{"formula": "amorphous silicon germanium zirconium oxide (Si0.58Ge0.3Zr0.12O2)", "xc": "r²SCAN+rVV10", "remark": "a learned potential made the glass; the cells have voids; this method failed its lab check; its conductivities tend to be low", "Allen-Feldman thermal conductivity at 100 K [W m-1 K-1]": 0.395, "Allen-Feldman thermal conductivity at 150 K [W m-1 K-1]": 0.512, "Allen-Feldman thermal conductivity at 200 K [W m-1 K-1]": 0.587, "Allen-Feldman thermal conductivity at 250 K [W m-1 K-1]": 0.639, "Allen-Feldman thermal conductivity at 400 K [W m-1 K-1]": 0.732, "Allen-Feldman thermal conductivity at 500 K [W m-1 K-1]": 0.767}
{"formula": "amorphous Si25Sb7Te68", "xc": "r²SCAN+rVV10", "remark": "a learned potential made the glass; this method failed its lab check; its conductivities tend to be low", "Allen-Feldman thermal conductivity at 100 K [W m-1 K-1]": 0.105, "Allen-Feldman thermal conductivity at 150 K [W m-1 K-1]": 0.110, "Allen-Feldman thermal conductivity at 200 K [W m-1 K-1]": 0.113, "Allen-Feldman thermal conductivity at 250 K [W m-1 K-1]": 0.114, "Allen-Feldman thermal conductivity at 400 K [W m-1 K-1]": 0.115, "Allen-Feldman thermal conductivity at 500 K [W m-1 K-1]": 0.116}
{"formula": "amorphous zinc germanium tellurium oxide (Zn/(Zn+Ge+Te) = 0.18, Ge/(Zn+Ge+Te) = 0.05)", "xc": "r²SCAN+rVV10", "remark": "a learned potential made the glass; this method failed its lab check; its conductivities tend to be low", "Allen-Feldman thermal conductivity at 100 K [W m-1 K-1]": 0.298, "Allen-Feldman thermal conductivity at 150 K [W m-1 K-1]": 0.377, "Allen-Feldman thermal conductivity at 200 K [W m-1 K-1]": 0.432, "Allen-Feldman thermal conductivity at 250 K [W m-1 K-1]": 0.470, "Allen-Feldman thermal conductivity at 400 K [W m-1 K-1]": 0.534, "Allen-Feldman thermal conductivity at 500 K [W m-1 K-1]": 0.554}
{"formula": "amorphous Ge–As–Se (32 at.% Ge, 29 at.% As and 39 at.% Se)", "xc": "r²SCAN+rVV10", "remark": "a learned potential made the glass; this method failed its lab check; its conductivities tend to be low", "Allen-Feldman thermal conductivity at 600 K [W m-1 K-1]": 0.189}
{"formula": "amorphous Ge40S33Te27", "xc": "r²SCAN+rVV10", "remark": "a learned potential made the glass; this method failed its lab check; its conductivities tend to be low", "Allen-Feldman thermal conductivity at 600 K [W m-1 K-1]": 0.164}
{"formula": "amorphous Ge–Si–S (40 at.% Ge, 23 at.% Si and 37 at.% S)", "xc": "r²SCAN+rVV10", "remark": "a learned potential made the glass; this method failed its lab check; its conductivities tend to be low", "Allen-Feldman thermal conductivity at 600 K [W m-1 K-1]": 0.289}
{"formula": "amorphous AlN (atomic ratio Al:N = 50:50)", "xc": "r²SCAN+rVV10", "remark": "a learned potential made the glass; this method failed its lab check; its conductivities tend to be low", "Allen-Feldman thermal conductivity at 600 K [W m-1 K-1]": 2.05}
{"formula": "amorphous Si0.286B0.414N0.3:H (30 at.% H, mass density 1.978 g cm⁻³)", "xc": "r²SCAN+rVV10", "remark": "a learned potential made the glass; this method failed its lab check; its conductivities tend to be low", "Allen-Feldman thermal conductivity at 600 K [W m-1 K-1]": 0.861}
{"formula": "amorphous hafnium tellurium oxide (Hf0.7Te0.3O2)", "xc": "r²SCAN+rVV10", "remark": "a learned potential made the glass; this method failed its lab check; its conductivities tend to be low", "Allen-Feldman thermal conductivity at 100 K [W m-1 K-1]": 0.356, "Allen-Feldman thermal conductivity at 150 K [W m-1 K-1]": 0.482, "Allen-Feldman thermal conductivity at 200 K [W m-1 K-1]": 0.578, "Allen-Feldman thermal conductivity at 250 K [W m-1 K-1]": 0.648, "Allen-Feldman thermal conductivity at 400 K [W m-1 K-1]": 0.763, "Allen-Feldman thermal conductivity at 500 K [W m-1 K-1]": 0.799}
{"formula": "amorphous Sb–Te–Se (22 at.% Sb, 59 at.% Te and 19 at.% Se)", "xc": "r²SCAN+rVV10", "remark": "a learned potential made the glass; this method failed its lab check; its conductivities tend to be low", "Allen-Feldman thermal conductivity at 100 K [W m-1 K-1]": 0.150, "Allen-Feldman thermal conductivity at 150 K [W m-1 K-1]": 0.156, "Allen-Feldman thermal conductivity at 200 K [W m-1 K-1]": 0.158, "Allen-Feldman thermal conductivity at 250 K [W m-1 K-1]": 0.159, "Allen-Feldman thermal conductivity at 400 K [W m-1 K-1]": 0.160, "Allen-Feldman thermal conductivity at 500 K [W m-1 K-1]": 0.161}
{"formula": "amorphous (In0.57Ga0.43)2O3", "xc": "r²SCAN+rVV10", "remark": "a learned potential made the glass; this method failed its lab check; its conductivities tend to be low", "Allen-Feldman thermal conductivity at 100 K [W m-1 K-1]": 0.455, "Allen-Feldman thermal conductivity at 150 K [W m-1 K-1]": 0.596, "Allen-Feldman thermal conductivity at 200 K [W m-1 K-1]": 0.691, "Allen-Feldman thermal conductivity at 250 K [W m-1 K-1]": 0.755, "Allen-Feldman thermal conductivity at 400 K [W m-1 K-1]": 0.855, "Allen-Feldman thermal conductivity at 500 K [W m-1 K-1]": 0.884}
{"formula": "amorphous hafnium tantalum oxide (Ta/(Hf+Ta) = 0.17)", "xc": "r²SCAN+rVV10", "remark": "a learned potential made the glass; this method failed its lab check; its conductivities tend to be low", "Allen-Feldman thermal conductivity at 600 K [W m-1 K-1]": 0.967}
{"formula": "amorphous AlSiBOx (Al:Si:B = 69:26:5)", "xc": "r²SCAN+rVV10", "remark": "a learned potential made the glass; this method failed its lab check; its conductivities tend to be low", "Allen-Feldman thermal conductivity at 100 K [W m-1 K-1]": 0.479, "Allen-Feldman thermal conductivity at 150 K [W m-1 K-1]": 0.732, "Allen-Feldman thermal conductivity at 200 K [W m-1 K-1]": 0.922, "Allen-Feldman thermal conductivity at 250 K [W m-1 K-1]": 1.06, "Allen-Feldman thermal conductivity at 400 K [W m-1 K-1]": 1.30, "Allen-Feldman thermal conductivity at 500 K [W m-1 K-1]": 1.38}
{"formula": "amorphous Hf-Y-Sr-O-N (cation ratio Hf:Y:Sr = 80:12:8, N/(N+O) = 0.06)", "xc": "r²SCAN+rVV10", "remark": "a learned potential made the glass; this method failed its lab check; its conductivities tend to be low", "Allen-Feldman thermal conductivity at 100 K [W m-1 K-1]": 0.402, "Allen-Feldman thermal conductivity at 150 K [W m-1 K-1]": 0.540, "Allen-Feldman thermal conductivity at 200 K [W m-1 K-1]": 0.644, "Allen-Feldman thermal conductivity at 250 K [W m-1 K-1]": 0.720, "Allen-Feldman thermal conductivity at 400 K [W m-1 K-1]": 0.841, "Allen-Feldman thermal conductivity at 500 K [W m-1 K-1]": 0.878}
{"formula": "amorphous tin silicon zinc oxide (Si/(Sn+Si+Zn) = 0.13, Zn/(Sn+Si+Zn) = 0.08)", "xc": "r²SCAN+rVV10", "remark": "a learned potential made the glass; this method failed its lab check; its conductivities tend to be low", "Allen-Feldman thermal conductivity at 100 K [W m-1 K-1]": 0.390, "Allen-Feldman thermal conductivity at 150 K [W m-1 K-1]": 0.517, "Allen-Feldman thermal conductivity at 200 K [W m-1 K-1]": 0.604, "Allen-Feldman thermal conductivity at 250 K [W m-1 K-1]": 0.665, "Allen-Feldman thermal conductivity at 400 K [W m-1 K-1]": 0.761, "Allen-Feldman thermal conductivity at 500 K [W m-1 K-1]": 0.790}
{"formula": "amorphous zinc tungsten oxide (W/(Zn+W) = 0.2)", "xc": "r²SCAN+rVV10", "remark": "a learned potential made the glass; this method failed its lab check; its conductivities tend to be low", "Allen-Feldman thermal conductivity at 600 K [W m-1 K-1]": 0.688}
{"formula": "amorphous tantalum barium germanium oxide (Ba/(Ta+Ba+Ge) = 0.15, Ge/(Ta+Ba+Ge) = 0.09)", "xc": "r²SCAN+rVV10", "remark": "a learned potential made the glass; this method failed its lab check; its conductivities tend to be low", "Allen-Feldman thermal conductivity at 100 K [W m-1 K-1]": 0.332, "Allen-Feldman thermal conductivity at 150 K [W m-1 K-1]": 0.433, "Allen-Feldman thermal conductivity at 200 K [W m-1 K-1]": 0.506, "Allen-Feldman thermal conductivity at 250 K [W m-1 K-1]": 0.560, "Allen-Feldman thermal conductivity at 400 K [W m-1 K-1]": 0.654, "Allen-Feldman thermal conductivity at 500 K [W m-1 K-1]": 0.685}
{"formula": "amorphous TaLaOx (Ta:La = 62:38)", "xc": "r²SCAN+rVV10", "remark": "a learned potential made the glass; this method failed its lab check; its conductivities tend to be low", "Allen-Feldman thermal conductivity at 100 K [W m-1 K-1]": 0.370, "Allen-Feldman thermal conductivity at 150 K [W m-1 K-1]": 0.491, "Allen-Feldman thermal conductivity at 200 K [W m-1 K-1]": 0.578, "Allen-Feldman thermal conductivity at 250 K [W m-1 K-1]": 0.640, "Allen-Feldman thermal conductivity at 400 K [W m-1 K-1]": 0.741, "Allen-Feldman thermal conductivity at 500 K [W m-1 K-1]": 0.773}
{"formula": "amorphous Ge26Sn5Se69", "xc": "r²SCAN+rVV10", "remark": "a learned potential made the glass; this method failed its lab check; its conductivities tend to be low", "Allen-Feldman thermal conductivity at 100 K [W m-1 K-1]": 0.129, "Allen-Feldman thermal conductivity at 150 K [W m-1 K-1]": 0.138, "Allen-Feldman thermal conductivity at 200 K [W m-1 K-1]": 0.143, "Allen-Feldman thermal conductivity at 250 K [W m-1 K-1]": 0.145, "Allen-Feldman thermal conductivity at 400 K [W m-1 K-1]": 0.148, "Allen-Feldman thermal conductivity at 500 K [W m-1 K-1]": 0.148}
{"formula": "amorphous Si-Y-La-O-N (cation ratio Si:Y:La = 71:20:9, N/(N+O) = 0.32)", "xc": "r²SCAN+rVV10", "remark": "a learned potential made the glass; this method failed its lab check; its conductivities tend to be low", "Allen-Feldman thermal conductivity at 100 K [W m-1 K-1]": 0.375, "Allen-Feldman thermal conductivity at 150 K [W m-1 K-1]": 0.529, "Allen-Feldman thermal conductivity at 200 K [W m-1 K-1]": 0.641, "Allen-Feldman thermal conductivity at 250 K [W m-1 K-1]": 0.724, "Allen-Feldman thermal conductivity at 400 K [W m-1 K-1]": 0.870, "Allen-Feldman thermal conductivity at 500 K [W m-1 K-1]": 0.923}
{"formula": "amorphous As9Se91", "xc": "r²SCAN+rVV10", "remark": "a learned potential made the glass; this method failed its lab check; its conductivities tend to be low", "Allen-Feldman thermal conductivity at 100 K [W m-1 K-1]": 0.120, "Allen-Feldman thermal conductivity at 150 K [W m-1 K-1]": 0.126, "Allen-Feldman thermal conductivity at 200 K [W m-1 K-1]": 0.128, "Allen-Feldman thermal conductivity at 250 K [W m-1 K-1]": 0.129, "Allen-Feldman thermal conductivity at 400 K [W m-1 K-1]": 0.131, "Allen-Feldman thermal conductivity at 500 K [W m-1 K-1]": 0.131}
{"formula": "amorphous SiC (mass density 2.86 g cm⁻³)", "xc": "r²SCAN+rVV10", "remark": "a learned potential made the glass; this method failed its lab check; its conductivities tend to be low", "Allen-Feldman thermal conductivity at 100 K [W m-1 K-1]": 0.577, "Allen-Feldman thermal conductivity at 150 K [W m-1 K-1]": 0.943, "Allen-Feldman thermal conductivity at 200 K [W m-1 K-1]": 1.21, "Allen-Feldman thermal conductivity at 250 K [W m-1 K-1]": 1.39, "Allen-Feldman thermal conductivity at 400 K [W m-1 K-1]": 1.67, "Allen-Feldman thermal conductivity at 500 K [W m-1 K-1]": 1.76}
{"formula": "amorphous SiLaBOx (Si:La:B = 54:40:6)", "xc": "r²SCAN+rVV10", "remark": "a learned potential made the glass; this method failed its lab check; its conductivities tend to be low", "Allen-Feldman thermal conductivity at 600 K [W m-1 K-1]": 0.744}
{"formula": "amorphous Si-Y-Al-O-N (cation ratio Si:Y:Al = 85:9:6, N/(N+O) = 0.37)", "xc": "r²SCAN+rVV10", "remark": "a learned potential made the glass; this method failed its lab check; its conductivities tend to be low", "Allen-Feldman thermal conductivity at 100 K [W m-1 K-1]": 0.421, "Allen-Feldman thermal conductivity at 150 K [W m-1 K-1]": 0.633, "Allen-Feldman thermal conductivity at 200 K [W m-1 K-1]": 0.790, "Allen-Feldman thermal conductivity at 250 K [W m-1 K-1]": 0.908, "Allen-Feldman thermal conductivity at 400 K [W m-1 K-1]": 1.12, "Allen-Feldman thermal conductivity at 500 K [W m-1 K-1]": 1.20}
{"formula": "amorphous Si:H (18 at.% H, mass density 2.229 g cm⁻³)", "xc": "r²SCAN+rVV10", "remark": "a learned potential made the glass; this method failed its lab check; its conductivities tend to be low", "Allen-Feldman thermal conductivity at 600 K [W m-1 K-1]": 0.701}
{"formula": "amorphous Ta69Si21Pb10 oxide", "xc": "r²SCAN+rVV10", "remark": "a learned potential made the glass; this method failed its lab check; its conductivities tend to be low", "Allen-Feldman thermal conductivity at 100 K [W m-1 K-1]": 0.310, "Allen-Feldman thermal conductivity at 150 K [W m-1 K-1]": 0.410, "Allen-Feldman thermal conductivity at 200 K [W m-1 K-1]": 0.482, "Allen-Feldman thermal conductivity at 250 K [W m-1 K-1]": 0.535, "Allen-Feldman thermal conductivity at 400 K [W m-1 K-1]": 0.632, "Allen-Feldman thermal conductivity at 500 K [W m-1 K-1]": 0.666}
{"formula": "amorphous HfLuOx (Hf:Lu = 75:25)", "xc": "r²SCAN+rVV10", "remark": "a learned potential made the glass; this method failed its lab check; its conductivities tend to be low", "Allen-Feldman thermal conductivity at 600 K [W m-1 K-1]": 0.931}
{"formula": "amorphous Sn–Ge–Sb–Te (5 at.% Sn, 50 at.% Ge, 10 at.% Sb and 35 at.% Te)", "xc": "r²SCAN+rVV10", "remark": "a learned potential made the glass; this method failed its lab check; its conductivities tend to be low", "Allen-Feldman thermal conductivity at 100 K [W m-1 K-1]": 0.162, "Allen-Feldman thermal conductivity at 150 K [W m-1 K-1]": 0.171, "Allen-Feldman thermal conductivity at 200 K [W m-1 K-1]": 0.174, "Allen-Feldman thermal conductivity at 250 K [W m-1 K-1]": 0.176, "Allen-Feldman thermal conductivity at 400 K [W m-1 K-1]": 0.178, "Allen-Feldman thermal conductivity at 500 K [W m-1 K-1]": 0.178}
{"formula": "amorphous TiNbTaOx (Ti:Nb:Ta = 74:20:6)", "xc": "r²SCAN+rVV10", "remark": "a learned potential made the glass; this method failed its lab check; its conductivities tend to be low", "Allen-Feldman thermal conductivity at 100 K [W m-1 K-1]": 0.485, "Allen-Feldman thermal conductivity at 150 K [W m-1 K-1]": 0.714, "Allen-Feldman thermal conductivity at 200 K [W m-1 K-1]": 0.881, "Allen-Feldman thermal conductivity at 250 K [W m-1 K-1]": 1.00, "Allen-Feldman thermal conductivity at 400 K [W m-1 K-1]": 1.20, "Allen-Feldman thermal conductivity at 500 K [W m-1 K-1]": 1.26}
{"formula": "amorphous SiBaOx (Si:Ba = 66:34)", "xc": "r²SCAN+rVV10", "remark": "a learned potential made the glass; this method failed its lab check; its conductivities tend to be low", "Allen-Feldman thermal conductivity at 100 K [W m-1 K-1]": 0.312, "Allen-Feldman thermal conductivity at 150 K [W m-1 K-1]": 0.398, "Allen-Feldman thermal conductivity at 200 K [W m-1 K-1]": 0.459, "Allen-Feldman thermal conductivity at 250 K [W m-1 K-1]": 0.503, "Allen-Feldman thermal conductivity at 400 K [W m-1 K-1]": 0.586, "Allen-Feldman thermal conductivity at 500 K [W m-1 K-1]": 0.617}
{"formula": "amorphous Sb–Te–Se (17 at.% Sb, 47 at.% Te and 36 at.% Se)", "xc": "r²SCAN+rVV10", "remark": "a learned potential made the glass; this method failed its lab check; its conductivities tend to be low", "Allen-Feldman thermal conductivity at 100 K [W m-1 K-1]": 0.142, "Allen-Feldman thermal conductivity at 150 K [W m-1 K-1]": 0.148, "Allen-Feldman thermal conductivity at 200 K [W m-1 K-1]": 0.150, "Allen-Feldman thermal conductivity at 250 K [W m-1 K-1]": 0.151, "Allen-Feldman thermal conductivity at 400 K [W m-1 K-1]": 0.152, "Allen-Feldman thermal conductivity at 500 K [W m-1 K-1]": 0.152}
{"formula": "amorphous NbTiTaOx (Nb:Ti:Ta = 66:21:13)", "xc": "r²SCAN+rVV10", "remark": "a learned potential made the glass; this method failed its lab check; its conductivities tend to be low", "Allen-Feldman thermal conductivity at 600 K [W m-1 K-1]": 0.916}